Computed values

PrErH2Cl4 (P-6m2), O-on-Cl substitution (O_Cl), Wyckoff position 2i (2/3, 1/3, 0.14); r2SCAN+rVV10 with HSE06 band edges; unpaired electron count at charge +1: 0.00; unpaired electron count at charge 0: 1; unpaired electron count at charge -1: 0.00
SrLaGa3O7 (strontium lanthanum gallium oxide) (Cmm2), O monovacancy (V_O), Wyckoff 4d, x = 0.15, y = 0, z = 0.81; r2SCAN with HSE06 band edges (remark: further charges may be stable); unpaired electron count at charge +2: 0.00; unpaired electron count at charge +1: 1; unpaired electron count at charge 0: 0.00
Si2Se (Cmcm), F-on-Se substitution (F_Se); r2SCAN+rVV10 with HSE06 band edges; unpaired electron count at charge 0: 1; unpaired electron count at charge -1: 0.00
In2Se3 (indium sesquiselenide) (Imm2), F-on-Se substitution (F_Se), 2a site at (0, 0, 0.28); r2SCAN+rVV10 with HSE06 band edges; unpaired electron count at charge +1: 0.00; unpaired electron count at charge 0: 1; unpaired electron count at charge -1: 0.00
Ni2Sc2O7 (nickel scandium oxide) (Fd-3m), Ni monovacancy (V_Ni); r2SCAN with HSE06 band edges; unpaired electron count at charge +4: 0.00; unpaired electron count at charge +2: 0.00; unpaired electron count at charge +1: 1; unpaired electron count at charge 0: 0.00; unpaired electron count at charge -1: 1
CuAlSeS (I2_12_12_1), Se monovacancy (V_Se); r2SCAN with HSE06 band edges; unpaired electron count at charge +2: 0.00; unpaired electron count at charge 0: 0.00; unpaired electron count at charge -1: 1; unpaired electron count at charge -2: 0.00
SrS2 (strontium disulfide) (I4/mcm), N-on-S substitution (N_S); r2SCAN with HSE06 band edges; unpaired electron count at charge +1: 2; unpaired electron count at charge 0: 1; unpaired electron count at charge -1: 0.00
Mg3Si6P8 (P4332), C on P's site, site 8c at 0.35 0.35 0.35; r2SCAN with HSE06 band edges; unpaired electron count at charge +1: 0.00; unpaired electron count at charge 0: 1; unpaired electron count at charge -1: 0.00
ordered Mg0.125Zn0.875Se (F-43m), N-on-Se substitution (N_Se), Wyck. 16e, frac. coords [0.13, 0.13, 0.13]; r2SCAN with HSE06 band edges (remark: further charges may be stable); unpaired electron count at charge 0: 1; unpaired electron count at charge -1: 0.00
X1-lutetium orthosilicate, Zr-on-Lu substitution (Zr_Lu), Wyck. 4e, frac. coords [0.36, 0.14, 0.01]; r2SCAN with HSE06 band edges; unpaired electron count at charge +1: 0.00; unpaired electron count at charge 0: 1; unpaired electron count at charge -1: 0.00
anorpiment (diarsenic trisulfide) (P-1), antisite S on the As sublattice (S_As), Wyck. 2i, x/a = 0.19, y/b = 0.83, z/c = 0.16; r2SCAN+rVV10 with HSE06 band edges; unpaired electron count at charge +1: 0.00; unpaired electron count at charge 0: 1; unpaired electron count at charge -1: 0.00
CdZnO2 (Pna21), interstitial O; r2SCAN with HSE06 band edges; unpaired electron count at charge +1: 1; unpaired electron count at charge 0: 0.00
CaTiSiO5 (calcium titanosilicate) (C2/c), Si monovacancy (V_Si); r2SCAN with HSE06 band edges (remark: further charges may be stable); unpaired electron count at charge +4: 2; unpaired electron count at charge +2: 0.00; unpaired electron count at charge +1: 1; unpaired electron count at charge -2: 0.00; unpaired electron count at charge -4: 0.00
NbOF3 (niobium oxide trifluoride) (Cmcm), Cl-on-O substitution (Cl_O); r2SCAN+rVV10 with HSE06 band edges (remark: further charges may be stable); unpaired electron count at charge +1: 0.00; unpaired electron count at charge 0: 1
CsOH·2H2O (Pca2_1), K-on-Cs substitution (K_Cs), 4a site at (0.15, 0.4, 0.39); r2SCAN with HSE06 band edges; unpaired electron count at charge +1: 1; unpaired electron count at charge 0: 0.00
Sr3AlAs3 (Cmce), As on Al's site; r2SCAN+rVV10 with HSE06 band edges; unpaired electron count at charge +2: 0.00; unpaired electron count at charge +1: 1; unpaired electron count at charge 0: 0.00; unpaired electron count at charge -1: 1; unpaired electron count at charge -2: 0.00
ordered Ba0.25Sr0.75F2 (Pm-3m), F monovacancy (V_F); r2SCAN with HSE06 band edges; unpaired electron count at charge +1: 0.00; unpaired electron count at charge 0: 1; unpaired electron count at charge -1: 0.00
Na2PdO2 (Immm), F on O's site; r2SCAN with HSE06 band edges; unpaired electron count at charge +1: 0.00; unpaired electron count at charge 0: 1; unpaired electron count at charge -1: 0.00
Cu2CdSnS4 (copper cadmium tin sulphide) (Pmn2_1), Co-on-Sn substitution (Co_Sn); r2SCAN with HSE06 band edges; unpaired electron count at charge 0: 3; unpaired electron count at charge -1: 4
CuZnGaSe3 (Cm), Mg on Ga's site; r2SCAN with HSE06 band edges; unpaired electron count at charge 0: 1; unpaired electron count at charge -1: 0.00
SrLaSbTe (R3m), Mn-on-La substitution (Mn_La); r2SCAN+rVV10 with HSE06 band edges (remark: further charges may be stable); unpaired electron count at charge +1: 3; unpaired electron count at charge 0: 4; unpaired electron count at charge -1: 5
Ge(SeO3)2 (P21/c), F on O's site, site 4e at 0.29 0.71 0.59; r2SCAN with HSE06 band edges; unpaired electron count at charge +1: 0.00; unpaired electron count at charge 0: 1; unpaired electron count at charge -1: 0.00
ordered CdSnAs0.5P1.5 (C2), vanadium-on-Sn substitution; r2SCAN+rVV10 with HSE06 band edges; unpaired electron count at charge +1: 0.00; unpaired electron count at charge 0: 1; unpaired electron count at charge -1: 2
pseudowollastonite (monocalcium silicate) (C2/c), La-on-Ca substitution (La_Ca), 4a site at (0, 0, 0); r2SCAN with HSE06 band edges (remark: further charges may be stable); unpaired electron count at charge +1: 0.00; unpaired electron count at charge 0: 1
CuTiPSe5 (P-1), F on Se's site, site 2i at 0.28 0.44 0.67; r2SCAN+rVV10 with HSE06 band edges; unpaired electron count at charge +1: 0.00; unpaired electron count at charge 0: 1; unpaired electron count at charge -1: 0.00
InP (indium monophosphide), Ge-on-P substitution (Ge_P); r2SCAN+rVV10 with HSE06 band edges (remark: further charges may be stable); unpaired electron count at charge 0: 1; unpaired electron count at charge -1: 0.00
ordered In0.5Al0.5N (Pmc2_1), Mg-on-Al substitution (Mg_Al); r2SCAN with HSE06 band edges (remark: further charges may be stable); unpaired electron count at charge 0: 1; unpaired electron count at charge -1: 0.00
BaSr2F6 (barium strontium fluoride) (I4/mmm), Ba interstitial (Ba_i); r2SCAN with HSE06 band edges (remark: further charges may be stable); unpaired electron count at charge +2: 0.00; unpaired electron count at charge +1: 1
Ca2Hf7O16 (R-3), interstitial O; r2SCAN with HSE06 band edges; unpaired electron count at charge +2: 0.00; unpaired electron count at charge +1: 1; unpaired electron count at charge 0: 0.00; unpaired electron count at charge -2: 0.00
Zn4TeSe3 (P-43m), Te on Zn's site; r2SCAN+rVV10 with HSE06 band edges; unpaired electron count at charge +2: 0.00; unpaired electron count at charge +1: 1; unpaired electron count at charge 0: 0.00; unpaired electron count at charge -1: 1; unpaired electron count at charge -2: 0.00
La4Zr3O12 (P1), Zr on La's site, site 1a at 0.56 0.09 0.26; r2SCAN with HSE06 band edges; unpaired electron count at charge +1: 0.00; unpaired electron count at charge 0: 1; unpaired electron count at charge -1: 0.00
CdInSbTe (R3m), O-on-Sb substitution (O_Sb); r2SCAN+rVV10 with HSE06 band edges; unpaired electron count at charge +1: 0.00; unpaired electron count at charge 0: 1; unpaired electron count at charge -1: 0.00